Computed values

harmonic transition-state theory on rev-vdW-DF2 gives CO2 dissociation to CO + O on Mo(110) with 7.1 preadsorbed CO per nm² (slab cell with a surface area of 1.12 nm²) (remark: this method missed its lab check on clean surfaces' barriers; any barrier to entering the layer is left out; no saddle, as the path falls straight to the products) a log10 of the reactive sticking probability at 300 °C, assuming no blocking by the layer of 0.0. harmonic transition-state theory on rev-vdW-DF2 gives the decomposition of surface-bound HCOOH to surface-bound COOH and H on Rh(111) with 6.0 coadsorbed Cl atoms per nm² (slab cell with a surface area of 1.01 nm²) (remark: this method missed its lab check on clean surfaces' barriers; any barrier to entering the layer is left out) a log10 of the reactive sticking probability at 300 °C, assuming no blocking by the layer of -2.8. harmonic transition-state theory on r²SCAN+rVV10//rev-vdW-DF2 predicts that Ru(acac)3* → Ru(acac)2* + acac* on H-precovered Ru(0001) (5.0 H/nm²) (1.59 nm² cell, acac: acetylacetonate) (remark: the same calculation in rev-vdW-DF2 missed its lab check on clean surfaces' barriers; the search may have missed a lower arrangement of the layer; any barrier to entering the layer is left out; DFT didn't follow the whole path; may be too fast, as any rise to the separated fragments isn't counted) has a log10 of the reactive sticking probability at 300 °C, assuming no blocking by the layer of 0.0. harmonic transition-state theory on optB88-vdW//rev-vdW-DF2 predicts that the breakdown of surface-bound Al(CH3)3 to adsorbed Al(CH3)2 and CH3 fragments on Al-terminated θ-CuAl2(001) precovered with 8.2 × 10¹⁴ Cl atoms/cm² (slab cell with a surface area of 1.46 nm²) (remark: the same calculation in rev-vdW-DF2 missed its lab check on clean surfaces' barriers; the surface itself rearranges; the layer rearranges into a higher form than its reference, and a lower one may exist; any barrier to entering the layer is left out; may be too fast, as any rise to the separated fragments isn't counted) has a log10 of the reactive sticking probability at 300 °C, assuming no blocking by the layer of -4.4. harmonic transition-state theory on r²SCAN+rVV10//rev-vdW-DF2 gives the reaction Ir(EtCp)(cod)* → Ir(cyclo[CCH2CH2CHCHCH2CH2CH])(EtCp)* + H* on Ir(111) precovered with 0.6 (EtCp) per nm² (1.61 nm² cell, cod: 1,5-cyclooctadiene) (remark: the same calculation in rev-vdW-DF2 missed its lab check on clean surfaces' barriers; any barrier to entering the layer is left out; may be too fast, as any rise to the separated fragments isn't counted) a log10 of the reactive sticking probability at 300 °C, assuming no blocking by the layer of 0.0. harmonic transition-state theory on optB88-vdW//rev-vdW-DF2 gives H transfer to the surface (SiH4* → SiH3* + H*) on the Si-terminated (112) slab of tetragonal MoSi2 with a preadsorbed O layer of 12.1 atoms nm⁻² (slab cell with a surface area of 1.24 nm²) (remark: the same calculation in rev-vdW-DF2 missed its lab check on clean surfaces' barriers; the layer has a lower arrangement that the search missed; the barrier may be too high, as the path starts above the reactants' lowest state; the surface itself rearranges; the layer rearranges into a higher form than its reference, and a lower one may exist; may include a further rebuilding of the surface) a log10 of the reactive sticking probability at 300 °C, assuming no blocking by the layer of -11.5. harmonic transition-state theory on r²SCAN+rVV10//rev-vdW-DF2 gives the reaction RuO2* → RuO* + O* on Al-terminated RuAl(100) precovered with 20.5 O per nm² (slab cell with a surface area of 1.07 nm²) (remark: the same calculation in rev-vdW-DF2 missed its lab check on clean surfaces' barriers; the layer has a lower arrangement that the search missed; the surface itself rearranges; the layer rearranges into a higher form than its reference, and a lower one may exist; may include a further rebuilding of the surface; no saddle, and the path may rise further) a log10 of the reactive sticking probability at 300 °C, assuming no blocking by the layer of -1.9.